Computed values

At the r2SCAN level, a (110)-oriented surface of V₄MoPt₅ (P4/mmm, #123) (7.6 Å film) shows a surface energy γ of 2.81 J/m².
According to HSE06, the (001) surface of Ba5As2 (C2/c) (8.6 Å film) has a WF of 2.35 eV.
According to r2SCAN-L, a freestanding sheet of TaWMoSe₆ (Cm, #8) (2 layers) has a WF of 5.35 eV.
According to r2SCAN, the (010) surface of ScCr2Te4 (C2/m) (9.9 Å film) has a net spin moment of 1.00 μB per atom.
According to TPSS, Ta₂WMoO₁₁ (R3m, #160) has a theoretical minimum direct band gap of 2.866 eV.
At the BEEF-vdW level, silicon substituting for gallium in Ir₃Ga₂Al (P4/mmm, #123) (1 in 8) shows a ΔE_sub of 0.08 eV.
According to HSE06, a (100)-oriented surface of YTe₂ (P4/nmm, #129) (11.0 Å film) (remark: doubtful: it includes the strain energy of another functional's geometry) has a surface energy γ of 0.46 J/m².
At the PBEsol level, a (112̄0)-oriented surface of NiAgCu₂ (R3m, #160) (5.3 Å film) shows a WF of 4.45 eV.
At the MVS level, the (010) surface of MgAg5Ga6 (C2/m) (13.2 Å film) shows a WF of 4.40 eV.
At the PBEsol level, Ti₃GaO (Cmcm, #63) shows an E_f of -1.45 eV per atom.
According to r2SCAN, PtPdV₆Ge₄ (Pm, #6) has an electronic density of states near the Fermi level (within about 0.4 eV) of 0.673 states/eV per atom.
At the HSE06 level, nitrogen substituting for sulfur (6-fold site) in Nb₃S₄ (P6₃/m, #176) (1 in 16) shows an electronic density of states near the Fermi level (within about 0.4 eV) of 0.317 states/eV per atom.
At the rev-vdW-DF2 level, Pb₃GeSe₆ (Pm, #6) shows an electronic density of states near the Fermi level (within about 0.4 eV) of 0.357 states/eV per atom.
According to HISS, a (101̄0)-oriented surface of LaIr₂PdAl₄ (R3̄m, #166) (6.1 Å film) has an electronic density of states near the Fermi level (within about 0.2 eV) of 0.410 states/eV per atom.
According to PBEsol, a neutral missing chlorine atom (site 2 of 2) in Cs₂IrFCl₅ (I4mm, #107) (36-atom cell, from the pure elements) has a formation energy of 1.89 eV.
According to HSE06, the (110) surface of TlPbBr3 (Cmcm) (12.4 Å film) has a mean distance to the closest neighbouring atom of 2.977 Å, a film thickness (nucleus to nucleus) of 11.16 Å and a shortest interatomic contact of 2.804 Å.
At the HSE06 level, the (111) surface of Rb2PdF6 (Fm-3m) (19.8 Å film) shows a surface energy γ of 0.09 J/m².
According to r2SCAN, CaLaS₂ (P4/mmm, #123) has a theoretical band gap Eg of 0.00 eV.
According to HSE06, a (112̄0)-oriented surface of NaSe (P6₃/mmc, #194) (9.3 Å film) has a VBM depth below vacuum of 4.73 eV.
According to PET-OMAD-S (machine-learned potential), Sn2PbP2Se6 (P-3) has a single-crystal elastic constant C44 of 18.00 GPa, a highest zone-center phonon frequency of the computed cell of 350.9 1/cm, a mixing energy relative to Sn₃P₂Se₆ and Pb₃P₂Se₆ in the P3̄ structure of 3.776 meV/atom, a Hill-averaged Poisson ratio of 0.362, a longitudinal wave velocity of the polycrystalline aggregate of 3.078 km/s and a S-wave velocity of the polycrystalline material of 1.431 km/s.
According to LDA, Ru₂RhAl₃ (P3̄m1, #164) (remark: doubtful: it includes the strain energy of another functional's geometry) has an E_f of -0.80 eV per atom.
According to OFR2, CaSb2 (Fddd) (remark: doubtful) has an electronic density of states near the Fermi level (within about 0.4 eV) of 0.304 states/eV per atom.
At the GFN1-xTB (tight binding) level, a neutral As vacancy in B6N3P2As (P3m1) (48-atom cell) shows an electronic density of states near the Fermi level (within about 0.4 eV) of 0.071 states/eV per atom.
According to PET-OMAD-S+D3(BJ) (machine-learned potential), SrInGeH (P3m1, #156) has a single-crystal elastic constant C44 of 34.70 GPa, a Hill-averaged Poisson ratio of 0.235, a longitudinal wave velocity of the polycrystalline aggregate of 3.899 km/s, a S-wave velocity of the polycrystalline material of 2.294 km/s and a θD from elastic constants of 278.6 K.